Formula & Space group & System & Method & Result \\
\hline
C$_{10}$H$_{4}$F$_{3}$NO$_{2}$S & P2$_{1}$/c, no. 14 & 6 GPa & DD-r2SCANH & computed E$_{g}$^dir 4.779 eV \\
strontium rhenium fluoride (SrReF$_{6}$) & R$\bar{3}$, no. 148 & - & vdW-DF & computed bandgap energy 1.7 eV \\
Mg$_{3}$Hg$_{3}$Se$_{5}$Te & P3m1, no. 156 & constrained to the Cd$_{3}$Hg$_{3}$Se$_{5}$Te lattice & SG4 & bulk modulus B 39 GPa \\
gadolinium tin nitride (Gd$_{3}$SnN) & Pm$\bar{3}$m, no. 221 & - & HSE06 hybrid DFT & magnetic moment 4.4 μB per atom \\